Calculations on intact adsorbed SiH2 on clean (100)-oriented TiN surface (adsorbed at an areal density of 0.86/nm²) with r2SCAN on r2SCAN+rVV10 geometries yield a work function after adsorption of 3.17 eV.
With r2SCAN on r2SCAN+rVV10 geometries, we obtain for intact adsorbed AlCl3 on clean Co(0001) (adsorbed at an areal density of 1.19/nm²) (remark: at best metastable, as a reacted form is lower) a work function after adsorption of 5.19 eV.
Calculations on reacted PCl3 (split into P (on W) and 3 × Cl (on W)) on clean W(110) (adsorbed at an areal density of 0.88/nm²) with r2SCAN on r2SCAN+rVV10 geometries (remark: other products may be lower) yield a work function after adsorption of 4.67 eV.
Calculations on intact adsorbed HCHO on clean C54-TiSi₂(001) (adsorbed at an areal density of 0.64/nm²) with r2SCAN on r2SCAN+rVV10 geometries (remark: the thin slab distorts; the surface is metastable, as it has a lower form) yield a work function after adsorption of 3.72 eV.